First-principles data

bare TiN(100) surface, reaction [C4H9S]* + MoCp2H2 → H* + [C4H9S]MoH(C5H5)2 (MoCp2H2 = bis(cyclopentadienyl)dihydridomolybdenum) at a full inhibitor layer of butanethiol (bound by BuSH → C4H9S* + ½ H2; 5.6 per nm²), less one molecule per cell,, at a gas pressure of 10 Pa, in a 1.78 nm² simulation cell by transition-state theory on rev-vdW-DF2//r²SCAN+rVV10 (remark: not checked against measurements; a higher saddle may lie on the way; from a constrained structure, not a true saddle; the reference layer relaxed to a lower form; with estimated vibrations) -> Arrhenius activation energy of the reaction from the adsorbed state (250 °C) 2.76 eV, log10 of the rate constant of the reaction from the adsorbed state in s⁻¹ (250 °C) -14.3, log10 of the reaction probability per collision (250 °C) -28.1
amorphous Al₂O₃ with 7.2 OH/nm², reaction O-H* + Ru(EtCp)2 → O-Ru(EtCp)* + EtCpH (Ru(EtCp)2 = bis(ethylcyclopentadienyl)ruthenium) at a full inhibitor layer of bis(dimethylamino)dimethylsilane (bound by SiMe2(NMe2)2 + H* → SiC4H12N* + C2H7N; 1.8 per nm²), at a gas pressure of 10 Pa, in a 1.11 nm² simulation cell by transition-state theory on HSE06-D3(BJ)//r²SCAN+rVV10 (remark: not checked against measurements; one patch of a glass that a learned potential made; the slab has a lower form; with estimated vibrations) -> Arrhenius activation energy of the reaction from the adsorbed state (250 °C) 3.71 eV, log10 of the rate constant of the reaction from the adsorbed state in s⁻¹ (250 °C) -23.8, log10 of the reverse rate constant in s⁻¹ (250 °C) 10.4, log10 of the reaction probability per collision (250 °C) -35.8
amorphous SiO₂ with 4.1 OH/nm², reaction OH* + Hhfac → hfac* + H2O (Hhfac = hexafluoroacetylacetone (enol)), at a gas pressure of 10 Pa, in a 1.45 nm² simulation cell by transition-state theory on r²SCAN+rVV10 (remark: this method missed its lab check on sticking probabilities; one patch of a glass that a learned potential made; the slab has a lower form) -> Arrhenius activation energy of the reaction from the adsorbed state (250 °C) 1.05 eV, log10 of the prefactor of the reaction from the adsorbed state in s⁻¹ (250 °C) 10.7, log10 of the rate constant of the reaction from the adsorbed state in s⁻¹ (250 °C) 0.6, log10 of the reverse rate constant in s⁻¹ (250 °C) 4.8, log10 of the reaction probability per collision (250 °C) -9.9
β-Si3N4(0001) with 6.0 OH and 6.0 NH per nm², reaction O-H* + Mo(cht)(CO)3 → O-Mo(CO)3(cht·H)* (Mo(cht)(CO)3 = tricarbonyl(cycloheptatriene)molybdenum), 1.50 nm² cell, gas at 10 Pa by transition-state theory on ωB97M-V//r²SCAN+rVV10 (remark: r2SCAN+rVV10 missed its lab check on sticking probabilities; the slab has a lower form; with estimated vibrations) -> Arrhenius activation energy of the reaction from the adsorbed state (250 °C) 1.38 eV, log10 of the rate constant of the reaction from the adsorbed state in s⁻¹ (250 °C) -1.7, log10 of the reverse rate constant in s⁻¹ (250 °C) -0.1, log10 of the forward rate per site in s⁻¹, ignoring the reverse reaction (250 °C) -8.4
amorphous TiO2 with 4.1 OH per nm², reaction O-H* + Ru(tmm)(CO)3 → O-Ru(CO)3(tmm·H)* (Ru(tmm)(CO)3 = tricarbonyl(trimethylenemethane)ruthenium) at a full inhibitor layer of bis(dimethylamino)dimethylsilane (bound by SiMe2(NMe2)2 + H* → SiC4H12N* + C2H7N; 2.0 per nm²), less one molecule per cell,, 1.46 nm² cell, gas at 10 Pa by transition-state theory on r²SCAN+rVV10 (remark: not checked against measurements; one patch of a glass that a learned potential made; with estimated vibrations) -> Arrhenius activation energy of the reaction from the adsorbed state (250 °C) 1.16 eV, log10 of the prefactor of the reaction from the adsorbed state in s⁻¹ (250 °C) 12.8, log10 of the rate constant of the reaction from the adsorbed state in s⁻¹ (250 °C) 1.7, log10 of the reverse rate constant in s⁻¹ (250 °C) 2.4, log10 of the forward rate per site in s⁻¹, ignoring the reverse reaction (250 °C) -5.3
clean Ru(0001), reaction Ru(EtCp)2 → C14H17Ru* + H* (by C-H scission; Ru(EtCp)2 = bis(ethylcyclopentadienyl)ruthenium) at a full inhibitor layer of trichloro(propyl)silane (bound by Si(nPr)Cl3 → SiC3H7Cl* + 2 Cl*; 1.3 per nm²), less one molecule per cell,, at a gas pressure of 10 Pa, in a 1.57 nm² simulation cell by transition-state theory on optB88-vdW//r²SCAN+rVV10 (remark: not checked against measurements; with estimated vibrations) -> Arrhenius activation energy of the reaction from the adsorbed state (250 °C) 0.48 eV, log10 of the rate constant of the reaction from the adsorbed state in s⁻¹ (250 °C) 8.5, log10 of the reverse rate constant in s⁻¹ (250 °C) 6.8, log10 of the reaction probability per collision (250 °C) 0.0
clean W(110), reaction HfCl4 → HfCl3* + Cl* at a full inhibitor layer of thiophene (bound by thiophene → C4H4S*; 2.7 per nm²), less one molecule per cell,, at a gas pressure of 10 Pa, in a 1.48 nm² simulation cell by transition-state theory on r²SCAN+rVV10 (remark: not checked against measurements; an unconfirmed saddle; with estimated vibrations) -> Arrhenius activation energy of the reaction from the adsorbed state (250 °C) 0.78 eV, log10 of the prefactor of the reaction from the adsorbed state in s⁻¹ (250 °C) 13.1, log10 of the rate constant of the reaction from the adsorbed state in s⁻¹ (250 °C) 5.6, log10 of the reverse rate constant in s⁻¹ (250 °C) 10.2, log10 of the forward rate per site in s⁻¹, ignoring the reverse reaction (250 °C) 4.1
amorphous HfO₂ with 6.7 OH/nm², reaction [C6H6N]* + MoCl5 → Cl* + [C6H6N]MoCl4 at a full inhibitor layer of aniline (bound by aniline + OH* → C6H6N* + H2O; 4.2 per nm²), at a gas pressure of 10 Pa, in a 1.19 nm² simulation cell by transition-state theory on rev-vdW-DF2//r²SCAN+rVV10 (remark: not checked against measurements; from a constrained structure, not a true saddle; one patch of a glass that a learned potential made; the adsorbed precursor is ionized, so this holds only at about one per cell; with estimated vibrations) -> Arrhenius activation energy of the reaction from the adsorbed state (400 °C) 1.26 eV, log10 of the rate constant of the reaction from the adsorbed state in s⁻¹ (400 °C) 1.5